Simulation summary

According to PBEsol on r2SCAN+rVV10 geometries, rs-CaO (16-f.u. supercell, 2 Ca replaced with Mg) (one quasi-random cell, stress-free, space group Fmmm, pseudocubic axes a ≤ b ≤ c) (remark: not checked against measurements) has an average magnesium Born charge along a of 2.13 e, a site-averaged b-axis Born effective charge of magnesium of 2.12 e, a mean Born effective charge Z*_cc of Mg of 2.12 e, an average calcium Born charge along a of 2.35 e, a site-averaged b-axis Born effective charge of calcium of 2.36 e and a mean Born effective charge Z*_cc of Ca of 2.36 e.